formula  space group  system  functional  remark  result
bare bixbyite Sc2O3(111)  -  ligand transfer O* + SO2Cl2 → O-SO2Cl* + Cl*, which hands Cl to a top Sc atom (originally bonded to 5 O), 1.67 nm² cell  RPBE//r²SCAN+rVV10  not checked against measurements; the ligand ends on another atom  energy of reaction, separated reactants to product -1.71 eV; energy change of reaction from isolated reactants to product, best site found -2.10 eV
4H-SiC (P63mc) with S on 2.78% of the C sites (1.3×10²¹ cm⁻³)  -  periodic array of neutral dopants, site beside 4 Si (hexagonal), at the undoped r2SCAN lattice, site symmetry m, no spin-orbit coupling  LAK on r²SCAN geometries  not checked against measurements; another form is close in energy, and other methods may prefer it; the conduction band edge is ill-defined  shift with doping of the lowest-lying state of the split conduction band minimum (CBM) -0.883 eV; unfolding weight of the lowest-energy CBM sublevel 29 %; ΔEC on doping, 2nd-lowest sublevel of the split edge -0.082 eV; spectral weight of the second-lowest CBM-derived level 47 %; dopant-induced energy shift of the third-lowest level arising from conduction-band-edge splitting 0.373 eV; SW of the third-lowest conduction-band-edge sublevel 18 %
ruthenium aluminide (RuAl)  Pm3̄m, No. 221  scandium replacing ruthenium (ScRu)  PBEsol on r²SCAN geometries  not checked against measurements  Sc impurity formation energy, referenced to bulk Sc and bulk Ru 0.37 eV
the transition state of the gas-phase protolysis NiCp(NO) + CH3OH → Ni(CH3O)(NO) + CpH  -  singlet path  ωB97X-D3(BJ)  spin-contaminated  forming H–C bond length 1.28 Å; Mayer bond order of the incipient H···C bond 0.60
the reaction CH3CH2OH* → CH2CH2OH* + H* on Mo(110) precovered with 1.8 CH2CHCHCH2 per nm²  -  1.12 nm² cell  RPBE//rev-vdW-DF2  the layer has a lower arrangement that the search missed; any barrier to entering the layer is left out  TS energy vs. gas-phase reactant 1.08 eV
amorphous phase of In-Ga-Zn-O with 3:2:1 cation stoichiometry  -  O atom (neighbours Ga at 2.08 Å (which has 4 O), In at 2.09 Å (5 O), In at 2.14 Å (5 O), In at 2.50 Å (6 O); 2.47 Å from the defect) at an O vacancy (charge +2; the missing O was bonded to 1 In, 1 Ga and 1 Zn; nearest metals Ga at 2.2 Å, In at 2.5 Å, Zn at 2.6 Å, In at 3.1 Å and Ga at 3.5 Å), 1 eV broadening, energy scale calibrated to ZnO's measured peak  r²SCAN with half a core hole  such values missed their lab check; a learned potential made the glass  O K-edge absorption threshold (taken at a cross-section of 0.25 Mb) 531.40 eV; O K-edge XAS centroid (528–548 eV) 538.44 eV; X-ray absorption peak energy Ep (O K edge, 1st of 3 peaks) 533.0 eV; energy of the 2nd of 3 peaks in the O K-edge XANES 536.1 eV; O K-edge absorption peak energy (3rd of 3 peaks) 538.9 eV
a-Ga-Zn-O (cation ratio Ga:Zn = 1:1)  -  Ga atom (bonded to 4 O; 3.48 Å from the defect) at an O vacancy (charge 0; the missing O was bonded to 2 Ga and 1 Zn; nearest metals Ga at 1.5 Å, Ga at 1.7 Å, Zn at 2.5 Å, Ga at 3.5 Å and Ga at 3.8 Å)  r2SCAN meta-GGA  not checked against measurements; a learned potential made the glass; with the core hole its sign may differ  Ga 1s BE shift (initial state only) vs. mean Ga BE of the defect-free film -0.01 eV; Ga 1s BE shift (initial state only, same atom, defective minus pristine) 0.14 eV
the gas-phase protolysis TaBr5 + CH3SH → Ta(CH3S)Br4 + HBr  -  -  transition-state theory with Eckart tunneling on PBE0-D3(BJ)//ωB97X-D3(BJ)  the same calculation in ωB97M-V missed its lab check on rates  log₁₀[k∞(100 °C)/(cm³ molec⁻¹ s⁻¹)] -16.0; log₁₀[k∞(200 °C)/(cm³ molec⁻¹ s⁻¹)] -15.7; log₁₀[k∞(300 °C)/(cm³ molec⁻¹ s⁻¹)] -15.4; log₁₀[k∞(400 °C)/(cm³ molec⁻¹ s⁻¹)] -15.2
clean Si(001)-2×1  -  band of the antisymmetric Si-Cl stretch of Cl bonded to Si (2 modes per cell) at the reacting site after the step SiHCl3(g) → SiCl3* + H* (at the two atoms of one dimer (bare Ge and bare Ge)), 2.4 nm² cell  r²SCAN+rVV10  the product may have lower forms  ⟨d⟩ of the stretching bonds 2.045 Å; Cartesian IFC between the bonded atoms in the bond direction 14.7 eV/Å²
a-Ga-Zn-O (cation ratio Ga:Zn = 2:1)  -  O atom (bonded to 1 Ga and 2 Zn; to 1 Ga and 3 Zn without the defect; 2.82 Å from the defect) at an O vacancy (charge 0; the missing O was bonded to 2 Ga and 1 Zn; nearest metals Zn at 1.5 Å, Ga at 1.6 Å, Ga at 1.8 Å, Ga at 3.1 Å and Ga at 3.3 Å)  r2SCAN meta-GGA  not checked against measurements; a learned potential made the glass; with the core hole its sign may differ  O 1s BE shift (initial state only) vs. mean O BE of the defect-free film -0.32 eV; O 1s BE shift (initial state only, same atom, defective minus pristine) -0.20 eV
the reaction AlH(Me-amd)* → Al(Me-amd)* + H* on Al/Cu-terminated θ-CuAl2(101)  -  Me-amd: N,N'-dimethylacetamidinate  optB88-vdW//rev-vdW-DF2  the same calculation in rev-vdW-DF2 missed its lab check  activation energy from the adsorbed reactant 0.36 eV
near-interface V_O–H defect in the m-HfO₂(001)/a-SiO₂ stack  -  0.6 Å into the amorphous SiO2 from interface 1  r2SCAN meta-GGA  one site in one model; a metastable level in HSE06; the same calculation in HSE06 missed its lab check  (+1/0) charge transition level above the VBM of monoclinic HfO₂ 4.30 eV